With rSCAN, we obtain for Ti2TaNbV2N6 (C2) (remark: doubtful: it includes the strain energy of another functional's geometry) an excess enthalpy over a mechanical mixture of Imm2 TiNbVN$_{3}$ and Imm2 TiTaVN$_{3}$ of -3.585 meV atom⁻¹.